DFT results

Within r²SCAN, Pt4 Sn12 Y1 (space group No. 204) is found to have a permittivity at 633 nm (ε1) of -1.1 and a permittivity at 633 nm (ε2) of 24.
Within r²SCAN, RuRh2Pd (space group R-3m) is found to have a permittivity at 633 nm (ε1) of -33 and a permittivity at 633 nm (ε2) of 31.
Within r²SCAN, Ag1 Ca1 Sr1 Zn1 (space group No. 38) is found to have a permittivity at 633 nm (ε1) of -9.4 and a permittivity at 633 nm (ε2) of 9.0.
Within r²SCAN, Sn3 Sr3 Zn2 (space group No. 63) is found to have a permittivity at 633 nm (ε1) of 7.0 and a permittivity at 633 nm (ε2) of 25.